Simulation summary

We ran r²SCAN on BaGa2Pd3 (#191) and found that its mass per unit volume is 8.56 g cm⁻³, its decomposition energy (negative if stable) is -53 meV/atom, its energy of cohesion is 4.11 eV atom⁻¹ and its DOS(EF) is 0.22 per eV per atom.
When LiLuO2 (#141) is calculated with r²SCAN, the mass per unit volume is 7.43 g cm⁻³, the decomposition energy (negative if stable) is 8 meV/atom and the energy of cohesion is 6.03 eV atom⁻¹.
When CdF4Sr (#123) is calculated with r²SCAN, the mass per unit volume is 5.25 g cm⁻³ and the energy of cohesion is 4.41 eV atom⁻¹.
We ran r²SCAN+rVV10 on F14PbSb2 (#2) and found that its mass per unit volume is 4.40 g cm⁻³, its decomposition energy (negative if stable) is 24 meV/atom and its energy of cohesion is 3.56 eV atom⁻¹.
As measured, WO3 (P21/c) has a density of 7.16 g/cm³ (crystalline, approximate) and a cohesive energy of 2439.8 kJ/mol (enthalpy of atomisation at 298.15 K). When tungsten trioxide (#157) is calculated with r²SCAN, the mass per unit volume is 6.36 g cm⁻³, the decomposition energy (negative if stable) is 13 meV/atom and the energy of cohesion is 6.42 eV atom⁻¹.
When PrPt5 (#191) is calculated with r²SCAN, the mass per unit volume is 16.70 g cm⁻³, the decomposition energy (negative if stable) is -70 meV/atom and the DOS(EF) is 0.68 per eV per atom.
When CsCl-type LuPd is calculated with PBE, the mass per unit volume is 11.42 g cm⁻³, the energy of cohesion is 4.85 eV atom⁻¹ and the DOS(EF) is 0.56 per eV per atom.
When KPZn (#194) is calculated with r²SCAN, the mass per unit volume is 3.10 g cm⁻³, the decomposition energy (negative if stable) is -106 meV/atom and the energy of cohesion is 2.50 eV atom⁻¹.
When HfMoRu2P2 (P21/m) is calculated with PBEsol, the mass per unit volume is 10.67 g cm⁻³ and the DOS(EF) is 0.55 per eV per atom.
We ran PBE on La2Tl (#194) and found that its mass per unit volume is 8.07 g cm⁻³, its decomposition energy (negative if stable) is 20 meV/atom, its energy of cohesion is 3.79 eV atom⁻¹ and its DOS(EF) is 1.75 per eV per atom.
In experiments on Ni3S4 (Fd-3m), the density is 4.7 g/cm³. When Ni3S4 (P-3m1) is calculated with PBE, the mass per unit volume is 5.01 g cm⁻³, the energy of cohesion is 4.03 eV atom⁻¹ and the DOS(EF) is 0.74 per eV per atom.
When Rb2Na5O2Cl3 (I4/mmm) is calculated with r²SCAN, the mass per unit volume is 2.67 g cm⁻³ and the energy of cohesion is 3.10 eV atom⁻¹.
We ran vdW-DF-cx on Cl6Li2Pd (#12) and found that its mass per unit volume is 2.88 g cm⁻³ and its decomposition energy (negative if stable) is -48 meV/atom.
We ran r²SCAN on Y2Zr2Cu7Al4 (Cmm2) and found that its mass per unit volume is 6.16 g cm⁻³, its energy of cohesion is 4.46 eV atom⁻¹ and its DOS(EF) is 0.25 per eV per atom.
We ran r²SCAN on AcAl3C3 (Pm-3n) and found that its mass per unit volume is 5.96 g cm⁻³, its decomposition energy (negative if stable) is 112 meV/atom and its energy of cohesion is 5.46 eV atom⁻¹.
When AgBaScTe3 (#62) is calculated with r²SCAN+rVV10, the mass per unit volume is 6.06 g cm⁻³, the decomposition energy (negative if stable) is -17 meV/atom and the energy of cohesion is 4.22 eV atom⁻¹.